Calculated properties

formula, symmetry, functional, result
rhombohedral La2ZnRuO6, "R-3, #148", DFT-r2SCAN, μ_0M_s 0.19 T
MnNi2Ir, P4/mmm, DFT-r2SCAN, μ_0M_s 1.13 T; spin polarization ratio at the Fermi level 28 %
Pd7Pt5, Cm, DFT-r2SCAN, μ_0M_s 0.27 T; spin polarization ratio at the Fermi level -36 %
LaZnAsN, P63mc, DFT-r2SCAN, μ_0M_s 0.053 T; spin polarization ratio at the Fermi level -40 %
Ba3Sr2Au2, C2/m, DFT-r2SCAN, μ_0M_s 0.014 T; spin polarization ratio at the Fermi level 20 %
trigonal BaUNbO6, "P-31c, #163", r2SCAN+U, μ_0M_s 0.076 T
rhombohedral Cs4CeAc3Se8, "R-3m, #166", r2SCAN+rVV10, μ_0M_s 0.019 T
rhombohedral Ni4As3Se5, "R3, #146", DFT-r2SCAN, μ_0M_s 0.041 T; spin polarization ratio at the Fermi level -7 %
trigonal SrNpZrO6, "P-31c, #163", DFT-r2SCAN, μ_0M_s 0.082 T
cubic VCoAs, "F-43m, #216", DFT-r2SCAN, μ_0M_s 0.28 T; spin polarization ratio at the Fermi level 100 %
Cu2PtF6, C2/c, r2SCAN+U+rVV10, μ_0M_s 0.18 T; spin polarization ratio at the Fermi level -87 %
VFeNiPt, I-4m2, DFT-r2SCAN, μ_0M_s 0.34 T; spin polarization ratio at the Fermi level -56 %
trigonal Ba6Tc3O14, "P3, #143", DFT-r2SCAN, μ_0M_s 0.14 T
K2NaZnF6, Fm-3m, DFT-r2SCAN, μ_0M_s 0.083 T; spin polarization ratio at the Fermi level -100 %
orthorhombic Cr2S2IBr, "Pmm2, #25", r2SCAN+rVV10, μ_0M_s 0.49 T
triclinic Co13Ni2, "P-1, #2", DFT-r2SCAN, μ_0M_s 1.88 T; spin polarization ratio at the Fermi level -70 %
Sc10Ga3Bi3, P-62m, DFT-r2SCAN, μ_0M_s 0.026 T; spin polarization ratio at the Fermi level -1 %
FeTi6S12, C2/m, DFT-r2SCAN, μ_0M_s 0.080 T; spin polarization ratio at the Fermi level -28 %
monoclinic Bi4Al7CrO18, "P2, #3", r2SCAN+U, μ_0M_s 0.096 T
orthorhombic ScTa3Ru4, "Pmmm, #47", DFT-r2SCAN, μ_0M_s 0.063 T; spin polarization ratio at the Fermi level 53 %
trigonal PbPaCl6, "P-31c, #163", r2SCAN+rVV10, μ_0M_s 0.048 T
triclinic K2MgPu3O12, "P-1, #2", r2SCAN+U, μ_0M_s 0.076 T
hexagonal Hf3Zr3MnSn2, "P-62m, #189", DFT-r2SCAN, μ_0M_s 0.17 T; spin polarization ratio at the Fermi level 36 %
KFeCrF6, C2/c, r2SCAN+U, μ_0M_s 0.58 T
orthorhombic LiEuBS3, "Pnma, #62", DFT-r2SCAN, μ_0M_s 0.70 T
trigonal Li2Ba3TaO6, "P-3m1, #164", DFT-r2SCAN, μ_0M_s 0.047 T; spin polarization ratio at the Fermi level 38 %
ScTi2Ir2, Cmcm, DFT-r2SCAN, μ_0M_s 0.063 T; spin polarization ratio at the Fermi level 0.0 %
rhombohedral Na3Cr4F12, "R-3, #148", r2SCAN+U, μ_0M_s 0.71 T
monoclinic CdPu4O12, "C2/m, #12", r2SCAN+U, μ_0M_s 0.42 T
tetragonal Ti2FeCo, "P4/mmm, #123", DFT-r2SCAN, μ_0M_s 0.22 T; spin polarization ratio at the Fermi level 52 %
tetragonal TlPa2S5, "I4/mcm, #140", r2SCAN+rVV10, μ_0M_s 0.061 T
trigonal KCeCoF6, "P-31c, #163", r2SCAN+U, μ_0M_s 0.29 T